Computed values

formula, symmetry, case, theory, remark, result
hexagonal lanthanum oxide, -, "silicon incorporated on the lanthanum sublattice adjacent to strontium incorporated on the lanthanum sublattice (SiLa–SrLa), minimum-energy configuration at every charge state", r²SCAN, not checked against measurements, "relaxation volume of the defect with charge -2, electron chemical potential at the VBM 6.7 Å³; relaxation volume at charge -2, Fermi level at the bottom of the conduction band 6.1 Å³; dΔE_f/dε for (001) in-plane biaxial strain (positive in tension), q = -2, εF = 0 at the VBM -120 meV/%; dE_f/dε for uniaxial stress ∥ [100] (ε > 0 in tension, q = -2, EF = E_VBM, min. over orientations) -27 meV/%; maximum strain derivative of the defect formation energy over orientations, uniaxial tension along [100], charge state -2, Fermi level at the VBM -17 meV/%"
gas-phase ion-pair formation e⁻ + IrCp(CO) → Ir(CO)⁺ + Cp⁻ + e⁻, -, -, CCSD(T)//ωB97X-D3(BJ), not checked against measurements; a ground state's spin is unsure, 0 K thermochemical threshold energy 10.05 eV
gaseous SeCl(OSiMe3), -, name: chloro(trimethylsiloxo)selenium, ωB97M-V//ωB97X-D3(BJ), -, Se 4p contribution to the orbital from which the electron is removed in vertical ionisation 74 %; Cl 3p contribution to the orbital from which the electron is removed in vertical ionisation 14 %; O 2p contribution to the orbital from which the electron is removed in vertical ionisation 10 %; r_rms of the orbital vacated on vertical ionisation 1.6 Å
"I/Si(111), coverage 11.7 I nm⁻², adsorbed on the clean 2×2 adatom/rest-atom reconstruction", -, simulation cell with a 1.53 nm² cross-section parallel to the surface, r2SCAN+rVV10, "a rebuilt layer, which a real surface needn't reach; from a provisional projection", "⟨ICOHP⟩ of I–Si bonds, added I bound to 1 Si -5.11 eV; mean iodine–silicon bond order (ICOBI) for added iodine bound to 1 Si 0.91"
oxidation of the Si–Si bond in the silicon cluster model SiH(SiH3)2-SiH3 by HO2⁻ in aqueous solution, -, "+1 explicit H2O, [etchant] = 1 M, multi-step oxidation mechanism", LC-ωPBE-D3(BJ)/SMD//B3LYP-D4, this method missed its lab check; with so few waters the barrier may be far off, Gibbs energy of activation at 25 °C taken as the largest increase from the reactants or any preceding minimum 52.2 kJ mol⁻¹; log10 of the Eyring rate constant per bond (s⁻¹) at 25 °C and 1 M etchant 3.6
Rh(Me-amd)(CO)2 adsorbed on Rh(111) precovered with 10.2 Si per nm², -, "1.57 nm² cell, Me-amd: N,N'-dimethylacetamidinate", rev-vdW-DF2, the surface itself rearranges, carbon–oxygen bond length in the adsorbate 1.15 Å
gaseous CoCp(CO)(CNMe), -, name: carbonyl(cyclopentadienyl)(methyl isocyanide)cobalt, G0W0@ωB97X-D3(BJ)//ωB97X-D3(BJ), not checked against measurements, "binding energy of occupied level 25 counted down from the HOMO, degenerate levels counted once 33.5 eV"
"F-doped amorphous Ga-Zn-O (one F_O, Ga:Zn = 2:1)", -, "O site originally coordinated by three Ga atoms at 1.84, 1.86 and 1.89 Å", r²SCAN, a learned potential made the glass; not checked against measurements; one site in one model; a lower form exists, "Fermi level, counted upwards from the conduction band minimum, at which the ion takes two electrons and parts into a neutral O vacancy and a distant ion (charge +1) 0.41 eV"
H interstitial in amorphous In-Ga-Mg-O (In:Ga:Mg = 1:1:1), -, "charge state -1, hydroxyl group, bonds O–Mg 2.11 Å, O–In 2.18 Å, O–Ga 2.27 Å, nearest H···O contact 1.94 Å", r²SCAN, a learned potential made the glass; this method's wavenumbers just missed their lab check, harmonic vibrational frequency of the O-H stretch 3615 1/cm; oxygen–hydrogen bond length 0.971 Å; q_Bader(H) 0.56 e
zinc-blende cadmium telluride, -, "chlorine incorporated on the tellurium sublattice adjacent to phosphorus incorporated on the tellurium sublattice (ClTe–PTe), charge 0, Cs symmetry, local vibrational mode: the 3rd highest of 4, mainly a stretch of Cd-P", RPBE at r2SCAN's lattice, -, "harmonic vibrational frequency (64-site supercell, single k-point) 285 1/cm"
AlP (F-43m) with Se on 1.56% of the P sites (3.8×10²⁰ cm⁻³), -, "periodic array of neutral dopants, at the undoped r2SCAN lattice, no spin-orbit coupling", TASK on r2SCAN geometries, not checked against measurements, "dopant scattering strength for electrons 0.00 eV from the band edge at scattering vector 1.15 Å⁻¹, as rms matrix element times cell volume 110 eV Å³"
clean Ir(111), -, "ordered monolayer of the sulfonic acid C6H6O3S (R-SO3H → RSO3* + ½ H2, R = phenyl), areal density 5.24 nm⁻², 2-molecule supercell", optB88-vdW on rev-vdW-DF2 geometries, this kind of calculation missed its lab check; such changes were mostly too negative; noisy by about 0.05 eV, ΔΦ -3.48 eV
HF-mediated V–O bond scission in the V2O5 model cluster VO(OH)2-OVO(OH)2 in water, -, "3 additional explicit waters, etchant concentration 1 mol/L, via initial coordination of the entering group to the metal", ωB97M-V/C-PCM//B3LYP-D4, "this method missed its lab check; the change with temperature is unreliable; the metal has fewer neighbors than in many solids, so may react far more easily than its film; the metal may hold too few waters; ωB97M-V's barriers on metals are below measured ones; forms with a further bridge, which can be much lower, were left out", log10 of the Eyring rate constant per bond (s⁻¹) at 80 °C and 1 M etchant 1.0
α-alumina, "R-3c, No. 167", "nitrogen incorporated on the oxygen sublattice adjacent to yttrium incorporated on the aluminum sublattice (NO–YAl), charge +1, atom: Y with 9 O at 2.08 to 3.07 Å and 1 N at 2.19 Å, part of the defect", r²SCAN, -, net Bader charge on Y in the ground state 2.16 e
(0001) surface of β-Si3N4 with NH2 and NH coverages of 6.0 and 6.0 nm⁻², -, "O atom (in a molecule with no bond to the surface; bonded to H and O; donating an H bond to N; one of 2 alike) of intact adsorbed H2O2, adsorbed at a surface density of 0.67 × 10¹⁴ per cm²", PBEsol ΔSCF on r2SCAN+rVV10 geometries, "not checked against measurements; less sure, as electrons probably drifted into a level that the hole pulls down", ΔEB(O 1s) relative to gas-phase H2O2 (O bonded to H and O) -4.27 eV
amorphous indium zinc oxide with an atomic In:Zn ratio of 1:5, -, "Zn atom (with a share of the trapped electrons; neighbours O at 1.98, 2.05 and 2.12 Å; nearest metal Zn at 2.37 Å; 2.39 Å from the defect) at interstitial H (charge -1; as a hydroxyl; nearest metals Zn at 2.4 Å, Zn at 2.5 Å, Zn at 2.7 Å, Zn at 2.8 Å and Zn at 2.8 Å)", LAK on r2SCAN geometries, "such values missed their lab check; a learned potential made the glass; it may ionize in a larger cell; metals trap two of the electrons, and in HSE06 such forms are almost never as stable as charge +1", nuclear quadrupole coupling constant C_Q of ⁶⁷Zn 24.5 MHz; EFG asymmetry parameter η 0.40
"germanium (100) surface (2×1) whose dimers each carry one hydrogen atom and one OH group, with all the groups on the same side of the row", -, "surface Ge atom (bonded to O and 2 Ge, and to F of the adsorbate; 1.7 Å below the adsorbate-free surface's top heavy atom) beside reacted XeF2 (split into Xe (with no bond to the surface) and 2 × F (on Ge)), adsorbed at a surface density of 0.78 × 10¹⁴ per cm²", r2SCAN ΔSCF on r2SCAN+rVV10 geometries, "its lab check passed, but had no case like this; a 3p hole stands in for the 3d one; other products may be lower", "Ge 3d5/2 binding energy (referenced to the vacuum level of the adsorbate-free surface, calibrated to one measured line) 35.17 eV; Ge 3d5/2 relative binding energy (substrate line set to zero) 1.32 eV; initial-state contribution to the substrate-referenced germanium 3d5/2 binding-energy shift 0.71 eV; final-state term of ΔEB(Ge 3d5/2) relative to the substrate peak 0.61 eV"
reaction Mo(PF3)6* → Mo(PF3)5* + PF3* on Si-terminated tetragonal MoSi2(112) precovered with 1.8 PF3 per nm², -, 1.65 nm² of surface per periodic cell, r2SCAN+rVV10//rev-vdW-DF2, the same calculation in rev-vdW-DF2 missed its lab check on clean surfaces' barriers; the layer rearranges into a lower form than its reference; counts from the reactant's rearranged layer, forward activation barrier from the adsorbed reactant 1.31 eV
SiH3SiH2* on Si-terminated tetragonal WSi2(112) with Cl* preadsorbed at 8.0 nm⁻², -, 1.24 nm² of surface per periodic cell, r2SCAN+rVV10//rev-vdW-DF2, "the same calculation in rev-vdW-DF2 missed its lab check on clean surfaces; the surface itself rearranges; the layer rearranges into a higher form than its reference, and a lower one may exist; the layer has a lower arrangement that the search missed; may include a further rebuilding of the surface", ΔE_form (ref. SiH4(g) and H2(g)) 0.18 eV; coverage-induced change in adsorption energy from the clean surface (positive if weaker) 1.19 eV
β-ZrF4(100) with one extra ZrF4 unit, -, "ligand transfer F* + SiCl3(CH3) → Cl* + SiFCl2(CH3), which hands Cl to the added Zr atom (originally bonded to 6 F), simulation cell with a 1.54 nm² cross-section parallel to the surface", r2SCAN+rVV10, -, new chlorine–zirconium bond length in the product 2.35 Å
hydroxylated rutile SnO2(110) with 4.7 on-top OH and 4.7 bridging OH per square nanometre, -, "reaction O-H* + Ti(NMe2)4 → O-Ti(NMe2)3* + HNMe2 (first ligand exchange), cell cross-section 1.29 nm² parallel to the surface", RPBE//r2SCAN+rVV10, "not checked against measurements; charge probably enters the slab's conduction band, so it's sensitive to the k-mesh and method; sensitive to the slab's thickness", ΔE_ads before reaction (negative if bound) 0.60 eV; E_rxn at the most stable site found (separated products vs. separated reactants) 0.22 eV
amorphous indium gallium oxide with an atomic In:Ga ratio of 1:1, -, "O atom (bonded to 4 In; 2.59 Å from the defect) at interstitial H (charge -1; as H on metal; nearest metals Ga at 1.7 Å, In at 1.9 Å, Ga at 2.9 Å, Ga at 3.0 Å and In at 3.5 Å)", LAK on r2SCAN geometries, such values missed their lab check; a learned potential made the glass; usually not the lowest form at this charge, C_Q(¹⁷O) 3.08 MHz
zincite (zinc oxide), -, "indium incorporated on the zinc sublattice adjacent to a zinc vacancy (InZn–VZn), net spin moment: 1 μB for charge 0, 0 μB for charge -1", HISS, such values missed their lab check, "lattice relaxation energy in charge state 0, starting from the relaxed structure of charge state -1 0.92 eV; electron–phonon coupling strength (Huang–Rhys factor) in charge state 0, from the geometry of charge state -1 28; energy of the effective phonon mode at charge 0, 1D configuration coordinate for the 0/-1 transition 28 meV; lattice relaxation energy in charge state -1, starting from the relaxed structure of charge state 0 1.08 eV; electron–phonon coupling strength (Huang–Rhys factor) in charge state -1, from the geometry of charge state 0 28; energy of the effective phonon mode at charge -1, 1D configuration coordinate for the 0/-1 transition 35 meV"
NiAl (nickel monoaluminide), "Pm-3m, No. 221", "tin atoms randomly occupying aluminum lattice sites, defect-to-lattice-site ratio 25.0:100, corresponding to 50% of the aluminum positions", r2SCAN on PBEsol geometries, "the lattice partly rebuilt itself on relaxing; a cell changed shape, which a film might not allow", density of states at the Fermi level 0.33 states/(eV atom)